Computed values

LDA+U run on BaSrSbVO6 (Pm) finished: mean density of states in a window of roughly ±0.4 eV centred on EF = 0.102 states/eV per atom, spin polarization near the Fermi level = 57.28 %, maximum atom-resolved spin moment = 0.754 μ_B
SCAN run on TiB (titanium monoboride) (Pnma, orthorhombic), (001)-oriented surface, film 9.1 angstroms in thickness finished: E_vac − EF = 3.75 eV